Computed values

Compound	Theory	Remark	Reaction energy E_rxn, non-interacting separate adsorbates [eV]
the reaction Ta(HN(CH3)2)(N(CH3)2)N* → Ta(N(CH3)2)N* + HN(CH3)2* on N-terminated ε-TaN(10-11)	RPBE//rev-vdW-DF2	this method puts whole depositions too far uphill	-0.51